Simulation summary

Q: What does DFT-PBE give for Li3NbTe3S in R3m (remark: without LO-TO splitting)?
A: The ω_max(Γ) is 442 cm^-1.

Task: estimate the DFT-PBEsol result for AgGaOS in Pmm2 ((010)-plane biaxial strain: -1.2%).
Answer: unit-cell edge length a 3.230 Å, b 3.682 Å, c 5.610 Å, density 5.615 g/cm3, mean nearest-neighbour distance 2.091 Å and shortest S–X distance (X in the first shell) 2.269 Å